Simulation summary

We ran ωB97M-V//r2SCAN+rVV10 on CF3COOH adsorbed on hydroxylated α-Al2O3(0001), with 15.3 bridging OH per nm² (coverage 0.73 per nm², intact) (remark: not checked against measurements; partly dissociated, with a bond stretched by over 18%) and found that its E_slab+ads − E_slab − E_ads,free is -1.06 eV. We ran rev-vdW-DF2 on SiH3OC(CH3)(CHC(CH3)(O)) on Ru(10-11) (remark: this method missed its lab check; a lower, chelated state may have been missed; some starts fell apart, so it may be short-lived) and found that its chemisorption or physisorption energy (negative if bound) is -1.14 eV and its E_f (vs. CH4(g), H2O(g), SiH4(g), H2(g)) is 4.00 eV.